{"compound": "Pnma Sb2S3(101) on Pm-3m SrTiO3(100), fit 3", "method": "r2SCAN+rVV10", "work of separation W_sep [J/m2]": 0.595, "closest atomic contact across the interface [angstrom]": 2.14, "interface dipole [eV]": 1.28}
{"compound": "I4/mmm WSi2(110) on R-3 ZnTiO3(0001)", "method": "r2SCAN+rVV10", "remark": "this method failed a lab check: work of separation", "work of separation W_sep [J/m2]": 1.02}
{"compound": "Pm-3m ThTe(110) on Fm-3m Mg2Ge(111)", "method": "r2SCAN+rVV10", "remark": "this method failed a lab check: work of separation", "work of separation W_sep [J/m2]": 1.18}
{"compound": "Fm-3m Rh(100) on Fd-3m C(100), fit 2", "method": "r2SCAN+rVV10", "remark": "this method failed a lab check: work of separation", "work of separation W_sep [J/m2]": 4.85}